Simulation summary

1. SrCd2Ge2 (I4/mmm), (100) surface, 6.7 Å film: HSE06 hybrid DFT (remark: doubtful: it includes the strain energy of another functional's geometry) surface energy 0.73 J/m2
2. Ba-Ni-Ga compound BaNiGa2 (Cmcm, #63), (001) slab, slab thickness = 3.5 Å: PET-OMat-S (machine-learned potential) surface energy 0.79 J/m2
3. β-antimony tetroxide(001) surface, slab thickness = 9.1 Å: DFT-LDA (remark: doubtful: it includes the strain energy of another functional's geometry) surface energy 1.48 J/m2
4. FeRbO6I(11-20) surface (P312, #149), slab thickness = 5.0 Å: DFT (PBEsol) surface energy 0.72 J/m2
5. sodium praseodymium sulfide (NaPrS2) (R-3m, #166), (11-20) slab, slab thickness = 8.1 Å: DFT (PBEsol) surface energy 0.79 J/m2
6. hafnium tantalum germanide (Hf2TaGe2) (P4/mbm, #127), (101) slab, slab thickness = 9.8 Å: DFT (PBEsol) surface energy 2.43 J/m2
7. calcium zinc germanide (Ca2Zn3Ge) (Pmc21, #26), (110) slab, slab thickness = 7.6 Å: DFT-LDA (remark: doubtful: it includes the strain energy of another functional's geometry) surface energy 1.58 J/m2
8. Ba2MgO3 (C2/c), (001) surface, 6.2 Å film: SG4 (remark: doubtful: it includes the strain energy of another functional's geometry) surface energy 0.69 J/m2
9. Ag-Cu-In compound AgCu3In (P-1, #2), (001) slab, slab thickness = 18.2 Å: r2SCAN meta-GGA (remark: doubtful: it includes the strain energy of another functional's geometry) surface energy 1.00 J/m2
10. Ca2AgGaN (P21/m), (010) surface, 7.2 Å film: MACE-MPA-0 (machine-learned potential) surface energy 0.79 J/m2
11. Ti-W-Zn compound Ti5WZn2 (I4/mmm, #139), (100) slab, slab thickness = 6.8 Å: r2SCAN meta-GGA surface energy 2.10 J/m2
12. yttrium platinum silicide (YPt2Si) (Pnma, #62), (100) slab, slab thickness = 3.6 Å: r2SCAN meta-GGA surface energy 1.69 J/m2
13. NaCl-type scandium monoselenide(110) surface, slab thickness = 3.8 Å: HISS (remark: doubtful: it includes the strain energy of another functional's geometry) surface energy 0.83 J/m2
14. beryllium cadmium telluride (BeCd4Te5) (Imm2, #44), (100) slab, slab thickness = 8.9 Å: DFT (PBEsol) surface energy 0.26 J/m2
15. Fe-Co compound Fe7Co (I4/mmm, #139), (100) slab, slab thickness = 9.9 Å: MEAM (force field) surface energy 2.35 J/m2
16. ordered Cs0.5Rb0.5BrF(100) surface (I4mm, #107), slab thickness = 6.2 Å: PET-MAD-S 1.6 (machine-learned potential) surface energy 0.35 J/m2